HgCdSe₂ (Pna2₁); a fit to the RPA's screening (on r2SCAN's bands); screening parameter μ 1.15 Å⁻¹
YScAl2O6 (Pmc21); a fit to the RPA's screening (on r2SCAN's bands); screening parameter μ 1.49 Å⁻¹
phosphorus pentoxide (P₂O₅) (Fdd2); a fit to the RPA's screening (on r2SCAN's bands); screening parameter μ 1.41 Å⁻¹
Sr2(C2O4)(O2) (Cmmm); a fit to the RPA's screening (on r2SCAN's bands); screening parameter μ 1.39 Å⁻¹
lanthanum fluoride (LaF₃) (Pmmn); a fit to the RPA's screening (on r2SCAN's bands); screening parameter μ 1.51 Å⁻¹
bismuth oxyfluoride (BiOF) (R3); a fit to the RPA's screening (on r2SCAN's bands); screening parameter μ 1.15 Å⁻¹
zinc aluminum selenide (ZnAl₂Se₄) (C2/m); a fit to the RPA's screening (on r2SCAN's bands); screening parameter μ 1.24 Å⁻¹
strontium peroxide (SrO₂) (R3̄); a fit to the RPA's screening (on r2SCAN's bands); screening parameter μ 1.28 Å⁻¹
zircon-type yttrium arsenate; a fit to the RPA's screening (on r2SCAN's bands); screening parameter μ 1.41 Å⁻¹
rubidium hexafluorogermanate (Rb₂GeF₆) (I4̄2m); a fit to the RPA's screening (on r2SCAN's bands); screening parameter μ 1.30 Å⁻¹
KGaTe₂ (I4/mcm); a fit to the RPA's screening (on r2SCAN's bands); screening parameter μ 1.14 Å⁻¹
rubidium tetrafluoroborate (RbBF₄) (Pnma); a fit to the RPA's screening (on r2SCAN's bands); screening parameter μ 1.45 Å⁻¹
LiAg₂AsO₄ (P4̄2c); a fit to the RPA's screening (on r2SCAN's bands); screening parameter μ 1.36 Å⁻¹
lanthanum oxyselenide (La₂O₂Se) (I4/mmm); a fit to the RPA's screening (on r2SCAN's bands); screening parameter μ 1.33 Å⁻¹
Tl2Hg3PoTe3 (P-1); a fit to the RPA's screening (on r2SCAN's bands); screening parameter μ 1.15 Å⁻¹
niobium dioxyfluoride (NbO₂F) (R3); a fit to the RPA's screening (on r2SCAN's bands); screening parameter μ 1.18 Å⁻¹
magnesium cyanamide (MgCN₂) (I4̄2d); a fit to the RPA's screening (on r2SCAN's bands); screening parameter μ 1.31 Å⁻¹
Rb3SeS2 (Pbam); a fit to the RPA's screening (on r2SCAN's bands); screening parameter μ 1.21 Å⁻¹
LiScO2 (I41/amd); a fit to the RPA's screening (on r2SCAN's bands); screening parameter μ 1.43 Å⁻¹
ZnGe₂(NH₃)₂(CH₃)₂SeS₃ (P1); a fit to the RPA's screening (on r2SCAN's bands); screening parameter μ 1.07 Å⁻¹
AgInF4 (R-3m); a fit to the RPA's screening (on r2SCAN's bands); screening parameter μ 1.44 Å⁻¹
larnite (dicalcium silicate); a fit to the RPA's screening (on r2SCAN's bands); screening parameter μ 1.45 Å⁻¹
antifluorite potassium oxide; a fit to the RPA's screening (on r2SCAN's bands); screening parameter μ 1.28 Å⁻¹
sodium antimonate (NaSbO₃) (I4₁); a fit to the RPA's screening (on r2SCAN's bands); screening parameter μ 1.27 Å⁻¹